DFT results

Crystal, System, Method, Remark, O 1s BE shift (initial state only) vs. mean O BE of the defect-free film [eV], "O 1s binding energy shift without final-state effects, relative to the same atom in the absence of the defect [eV]"
underdense amorphous InGaZnO4 of density 5.53 g/cm³, "O atom (bonded to 3 In; to 3 In and 1 Zn without the defect; 3.10 Å from the defect) at an O vacancy holding one H (charge -1; as H on metal; the missing O was bonded to 1 In and 2 Zn; nearest metals Zn at 1.2 Å, In at 1.9 Å, Zn at 2.1 Å, Ga at 3.1 Å and Zn at 3.7 Å)", r2SCAN, "not checked against measurements; a learned potential made the glass; metals trap two of the electrons, and in HSE06 such forms are almost never as stable as charge +1; includes a lasting rearrangement of the glass; without the cell's charged background, about 0.2 eV higher per unit of positive charge; with the core hole its sign may differ", -0.38, -0.65